DFT results

Compound, System, Method, Remark, CTL (+2/+1) relative to the o-Hf0.5Zr0.5O2 VBM [eV], CTL (+1/0) relative to the o-Hf0.5Zr0.5O2 VBM [eV]
O vacancy near the interface of orthorhombic Hf0.5Zr0.5O2(100) on amorphous SiO2, "layer: amorphous SiO2, distance from interface 2: 3.3 Å, bonded atoms: 2 Si", HISS, one site in one model; a metastable level in HSE06; the same calculation in HSE06 missed its lab check, 2.84, 1.40